Compound; Symmetry; System; Theory; Result
ordered GaP0.5Sb0.5; P-4m2; -; PBE+D3(BJ); elastic stiffness constant C44 49.82 GPa
zinc metasilicate; Cm; -; PBE+D3(BJ); CBM effective mass 0.31 m_0
ordered PdGe0.5Si0.5; Pmc21; -; PBEsol; "a 3.519 angstrom; cell length b 6.145 angstrom; c lattice constant 5.620 angstrom; mass density 8.568 g cm⁻³; mean NN distance 2.452 angstrom; shortest Si nearest-neighbour distance 2.419 angstrom"
Au2PCl; R3m; -; PBEsol; "a 3.637 angstrom; c lattice constant 22.86 angstrom; mass density 8.757 g cm⁻³; mean NN distance 2.342 angstrom"
SnSSe; P3m1; on the lattice of GeSSe; PBE+D3(BJ); bulk modulus B_0 73 GPa
vanadium(II) fluoride; P42/mnm; +1% biaxial strain in the (001) plane, other dimensions held; PBEsol; magnetic moment 1.0 μ_B/atom
HfWTi3C5; R3m; +1% uniaxial strain along [0001]; PBEsol; "density of states within about 0.2 eV of the Fermi energy 0.226 states/eV per atom; energy relative to the unstrained structure 1.402 meV atom⁻¹; uniaxial stress (tension positive) 4.494 GPa"
Co2Cu2Ag; R3m; -; PET-OMat-S (machine-learned potential); "shear modulus (VRH average) 51.15 GPa; VRH-averaged elastic modulus E 137.0 GPa; elastic stiffness constant C11 245.2 GPa; elastic stiffness constant C12 121.0 GPa; elastic stiffness constant C13 79.17 GPa; elastic stiffness constant C33 234.3 GPa"
SnZrS4; -; two-dimensional crystal, +1% biaxial strain in its plane; HSE06@PBE; calculated electronic band gap 1.2 eV
barium ditelluride; I4/mcm; +2% biaxial strain in the (001) plane; PBEsol; atomic volume 38 Å³/atom
Al2AsSbO8; P222; -; PBE+D3(BJ); atomic volume 15 Å³/atom
tantalum pentoxide; Pmmn; -0.5% uniaxial strain along [001]; PBE; CBM effective mass 0.44 m_0